Calculated properties

S replacing O (site 2 of 3) in monoclinic La2YLuO6 [#14] (4.17% S-doped) was studied in TASK, where its calculated largest eigenvalue gap in the neighborhood of the Fermi level equals 5.274 eV and its calculated energy gap between occupied and unoccupied states equals 5.274 eV.